D1a MoNi4 (100) surface, film 5.7 angstroms in thickness by hybrid DFT (HSE06) → electron work function 4.8 eV
yttrium gold silicide Y2AuSi2 [P4/mbm], (100)-oriented surface, film 10.2 angstroms in thickness by hybrid DFT (HSE06) (remark: doubtful) → electron work function 3.1 eV
AuC2SV4 (11-20) surface [P-6m2], film 7.5 angstroms in thickness by DFT (r2SCAN) → electron work function 4.3 eV
Y-Ru-Fe compound Y2RuFe3 [P63/mmc], (10-10)-oriented surface, film 4.4 angstroms in thickness by DFT (r2SCAN) → electron work function 2.8 eV
scandium zirconium phosphide ScZrP2 [P4/mmm], (110)-oriented surface, film 10.5 angstroms in thickness by DFT (r2SCAN) (remark: doubtful) → electron work function 3.7 eV
lanthanum silver silicide LaAg2Si2 [I4/mmm], (100)-oriented surface, film 6.4 angstroms in thickness by DFT (PBEsol) → electron work function 4.0 eV
Ta2NbWC4 [P4mm], (110) surface, 6.6 Å film by DFT (r2SCAN) → electron work function 3.6 eV
Sc5HfN4, (100) film, about 13 Å thick (on the ordered crystal's own axes), with In for the outermost Sc by DFT (PBEsol) → electron work function 3.8 eV
Nb-Au compound NbAu2 [P6/mmm], (11-20)-oriented surface, film 11.6 angstroms in thickness by DFT (PBEsol) → electron work function 5.2 eV
Sc-Ag-Ga compound ScAgGa [Immm], (100)-oriented surface, film 6.7 angstroms in thickness by r2SCAN+D3(BJ)-ATM → electron work function 4.3 eV
hafnium titanium bismuth antimonide Hf2Ti2BiSb [I4mm], (100)-oriented surface, film 7.9 angstroms in thickness by hybrid DFT (HSE06) → electron work function 4.0 eV
Pd-Ni compound PdNi4 [C2/m], (001)-oriented surface, film 10.6 angstroms in thickness by DFT (PBEsol) → electron work function 4.7 eV